F_Se in free-standing monolayer penta-PdSe$_{2}$ by rev-vdW-DF2 (remark: a lower bound, as the guest's own compounds aren't counted; not checked against measurements) -> formation energy when neutral (Se-rich, with F from F2 gas) -0.80 eV, formation energy when neutral (Pd-rich, with F from F2 gas) -0.99 eV
elementary step NH$_{3}$* → NH$_{2}$* + H* on C$_{2}$H$_{5}$-covered Ru(10$\bar{1}$5) with 5.9 preadsorbed C$_{2}$H$_{5}$ per nm², supercell area of 1.35 nm² by optB88-vdW//rev-vdW-DF2 (remark: not checked against measurements; the layer rearranges into a lower form than its reference; the layer has a lower arrangement that the search missed; the search may have missed a lower arrangement of the layer) -> reaction energy (each species adsorbed separately) -0.38 eV
anatase TiO2 (space group I41/amd), Mg on Ti's site by HSE (remark: this charge state isn't settled) -> distance from the Mg atom to its nearest neighbour, O (charge +4) 1.88 Å, displacement of the Mg atom from the lattice site (charge +4) 0.29 Å, distance from the Mg atom to its nearest neighbour, O (charge +3) 1.88 Å, displacement of the Mg atom from the lattice site (charge +3) 0.27 Å, distance from the Mg atom to its nearest neighbour, O (charge +1) 1.89 Å, displacement of the Mg atom from the lattice site (charge +1) 0.51 Å
cluster of 6 Pt atoms on Co(0001), most stable of the structures adsorbed flat by RPBE -> shortest Pt-Pt distance within the cluster 2.66 Å, shortest distance to a surface Co atom 2.48 Å, net Bader charge on the cluster -1.85 e, net Hirshfeld spin moment on the cluster 2.7 μB, adhesion energy against the free cluster frozen in this shape (positive if bound) 12.49 eV
3-layer stack of MoSi2N4 in AbBcBbA BcCaCcB CbBaBbC stacking, stacking order: bottom → top, anions: uppercase by HSE06 on r2SCAN+rVV10 geometries (remark: not checked against measurements) -> share of the conduction band minimum on layer 2 from the bottom 50 %, share of the conduction band minimum on layer 3 from the bottom 50 %
NaPd$_{3}$O$_{4}$ (space group Pm$\bar{3}$n), relaxed using the r2SCAN functional by LAK + Boltzmann transport with a constant mean free path (remark: the same calculation in r2SCAN missed its lab check) -> ordinary weak-field Hall coefficient at 295 K (negative if electron-like) 1.29 ×10⁻¹⁰ m³/C
clean tungsten (110) surface, reaction Hf(MeCp)2Me(OMe) → Hf(MeCp)2(OMe)* + Me* (Hf(MeCp)2Me(OMe) = methoxo(methyl)bis(methylcyclopentadienyl)hafnium) at a full inhibitor layer of acetic acid (bound by AcOH → C2H3O2* + ½ H2; 7.4 per nm²), 1.48 nm² periodic slab, gas held at 10 Pa by transition-state theory on optB88-vdW//r2SCAN+rVV10 (remark: not checked against measurements; from a constrained structure, not a true saddle; its electronic state is in doubt; the final products' energy is unknown; with estimated vibrations) -> log10 of the net rate per site in s⁻¹, ignoring competing reactions (150 °C) -78.8, log10 of the net rate per site in s⁻¹, ignoring competing reactions (250 °C) -64.8, log10 of the net rate per site in s⁻¹, ignoring competing reactions (350 °C) -55.2
GaN, Ru interstitial defect (Ru$_{\mathrm{i}}$), total magnetic moment 0 μB for q = +2 and 1 μB for q = +1 by r²SCAN (remark: one charge is never the lowest (negative U); from an extrapolated curve; such values missed their lab check) -> relaxation energy (charge +1, from the geometry of charge +2) 0.79 eV, Huang Rhys factor (charge +1, from the geometry of charge +2) 25